Computed values

| formula | symmetry | system | method | remark | result |
|---|---|---|---|---|---|
| (010)-oriented PdPt₃Ge₂ surface | Pmc2₁ | slab thickness = 15.2 Å | optB88-vdW | - | density of states within about 0.2 eV of the Fermi level 0.293 states/eV per atom |
| SrCo₂Ga₂ | P4/nmm | - | DFT-r2SCAN | - | density of states within about 0.2 eV of the Fermi level 0.599 states/eV per atom |
| CaCo₂Si₂ | - | thin film exposing the (100) face, roughly 10 Å in thickness, outermost Co sites occupied by Ni | DFT-r2SCAN | - | density of states within about 0.2 eV of the Fermi level 0.561 states/eV per atom |
| Hf₄SbAs₂P | P6̄m2 | - | DFT-PBEsol | - | density of states within about 0.2 eV of the Fermi level 0.234 states/eV per atom; shear modulus (Hill average) 69.01 GPa; Young's modulus (Hill average) 176.5 GPa; elastic constant C11 185.2 GPa; elastic constant C12 94.80 GPa; elastic constant C13 107.7 GPa |
| (100)-oriented In₃SbTe₂ surface | Immm | slab thickness = 8.6 Å | DFT-HSE06 | - | density of states within about 0.2 eV of the Fermi level 0.224 states/eV per atom |
| (110)-oriented La₂PAs surface | P4/mmm | slab thickness = 12.1 Å | WC | - | density of states within about 0.2 eV of the Fermi level 0.060 states/eV per atom |
| Y2RhPd | Fm-3m | (110) surface, 7.3 Å film | mBEEF | doubtful | density of states within about 0.2 eV of the Fermi level 0.732 states/eV per atom |
| Hf₂TaSe₆ | C2/m | two-dimensional crystal, 1-layer | DFT (LDA) | - | density of states within about 0.2 eV of the Fermi level 0.330 states/eV per atom |
| FeCo6Ga3 | P21/m | (010) surface, 6.0 Å film | DFT-PBEsol | - | density of states within about 0.2 eV of the Fermi level 0.980 states/eV per atom; spin polarisation near the Fermi level -50.48 %; largest spin moment on one atom 2.854 μB |
| Nb₃S₄ | P3̄m1 | - | HSE03 | - | density of states within about 0.2 eV of the Fermi level 0.247 states/eV per atom |
| (110)-oriented MnFe₃Ni₂ surface | P4mm | slab thickness = 6.0 Å | DFT-HSE06 | - | density of states within about 0.2 eV of the Fermi level 0.278 states/eV per atom; spin polarisation near the Fermi level -27.17 %; largest spin moment on one atom 4.087 μB |
| (010)-oriented Pd₅Zn₆ surface | C2/m | slab thickness = 12.8 Å | r2SCAN+D3(BJ) | - | density of states within about 0.2 eV of the Fermi level 0.289 states/eV per atom |
| Ag₂In | - | thin film exposing the (001) face, thickness ≈ 12 Å, indexed as {0001} in the underlying hexagonal cell, Ga substituted for the outermost In | DFT-HSE06 | - | density of states within about 0.2 eV of the Fermi level 0.219 states/eV per atom |
| Hf₂Zr₃N₄ | P3̄m1 | - | DFT-r2SCAN | - | density of states within about 0.2 eV of the Fermi level 0.428 states/eV per atom |
| PdZn₈ | I4/mmm | - | HISS | - | density of states within about 0.2 eV of the Fermi level 0.165 states/eV per atom |
| MnGeSe₄ | P2/m | - | TASK | - | density of states within about 0.2 eV of the Fermi level 0.197 states/eV per atom; spin polarisation near the Fermi level 55.18 %; largest spin moment on one atom 3.618 μB |
| (010)-oriented La₂C₂O surface | C2/c | slab thickness = 6.4 Å | DFT-PBEsol | - | density of states within about 0.2 eV of the Fermi level 0.511 states/eV per atom |
| TaVCrC₂ | R3m | - | HISS | - | density of states within about 0.2 eV of the Fermi level 0.525 states/eV per atom |
| W₃Mo₂ | R3̄m | - | MS-PBEl | - | density of states within about 0.2 eV of the Fermi level 0.471 states/eV per atom |
| (110)-oriented Nb₄W₃Mo₄ surface | C2/m | slab thickness = 13.3 Å | DFT-PBEsol | - | density of states within about 0.2 eV of the Fermi level 0.713 states/eV per atom |
| MnMoP₂ | P6₃/mmc | - | DFT-PBEsol | - | density of states within about 0.2 eV of the Fermi level 0.492 states/eV per atom; spin polarisation near the Fermi level -16.29 %; shear modulus (Hill average) 131.7 GPa; Young's modulus (Hill average) 325.6 GPa; elastic constant C11 316.2 GPa; elastic constant C12 114.7 GPa |
| (100)-oriented LaInO surface | P4/nmm | slab thickness = 8.1 Å | GAM | doubtful | density of states within about 0.2 eV of the Fermi level 0.650 states/eV per atom |
| La2Ni3Si2 | C2/m | (001) surface, 5.9 Å film | DFT-PBEsol | - | density of states within about 0.2 eV of the Fermi level 0.779 states/eV per atom |
| CoAg | P3m1 | (11-20) surface, 8.1 Å film | DFT-HSE06 | doubtful: the cells may be in different spin or electronic states, so their differences needn't come from the stated change | density of states within about 0.2 eV of the Fermi level 0.262 states/eV per atom; spin polarisation near the Fermi level -9.57 %; largest spin moment on one atom 2.218 μB |